First-principles data

Hg2CdTe2S (I-4m2, No. 119) by r²SCAN+rVV10 => net magnetization 0.00 μ_B/atom
SmPdZn (P-62m, No. 189) by DFT-r2SCAN (remark: 4f moments left out) => net magnetization 0.00 μ_B/atom
Y2AuSi3 (Fddd, No. 70) by DFT-r2SCAN => net magnetization 0.00 μ_B/atom
BaPtTeO6 (P312, No. 149) by DFT-r2SCAN => net magnetization 0.00 μ_B/atom
bcc Ca by DFT-r2SCAN => net magnetization 0.00 μ_B/atom
ZrReSi (P-62m, No. 189) by DFT-r2SCAN => net magnetization 0.00 μ_B/atom
DyFe2Co2B (Cmm2, No. 35) by DFT-r2SCAN (remark: 4f moments left out) => net magnetization 0.00 μ_B/atom; vs expt.: DyFe2Co2B (P6/mmm): saturation moment per atom 0.667 μB
Tl6TeO12 (R-3, No. 148) by r²SCAN+rVV10 => net magnetization 0.00 μ_B/atom
BaCaGe (Pnma) by DFT-HSE06 => net magnetization 0.00 μ_B/atom
Li7NbO6 (P1) by DFT-HSE06 => net magnetization 0.00 μ_B/atom
Sr2NiIr2 (P4/mbm) by DFT-r2SCAN => net magnetization 0.00 μ_B/atom
Sc4AsSe3 (R-3m) by DFT-r2SCAN => net magnetization 0.00 μ_B/atom
MnAlSbO5 (Pbam, No. 55) by r²SCAN+U => net magnetization 0.00 μ_B/atom
BaSrNiWO6 (F-43m, No. 216) by r²SCAN+U => net magnetization 0.00 μ_B/atom
orthorhombic AgInS2 by DFT-HSE06 => net magnetization 0.00 μ_B/atom
Zr5CSb3 (P63/mcm) by DFT-r2SCAN => net magnetization 0.00 μ_B/atom